Computed values

r2SCAN gives La3Mg7Ir4 (C2/m) a bulk modulus of 76 GPa.
r2SCAN predicts that CaNi₂Cu₃ (Cmmm, orthorhombic) has a bulk modulus of 121 GPa.
r2SCAN gives Li₂Ni₃F₈ (C2/m, monoclinic) a bulk modulus of 63 GPa.
r2SCAN gives Y₃CBi (Cmcm, orthorhombic) a bulk modulus of 74 GPa.
r2SCAN predicts that Pd₅Se₈ (F4̄3m, cubic) has a bulk modulus of 62 GPa.
r2SCAN+U predicts that K₂CeMnO₄ (P2/c, monoclinic) has a bulk modulus of 83 GPa.
r2SCAN predicts that Mg₂Rh₅SiB₂ (P4/mbm, tetragonal) has a bulk modulus of 219 GPa.
r2SCAN+U predicts that FeV₂O₆ (C2/c, monoclinic) has a bulk modulus of 63 GPa.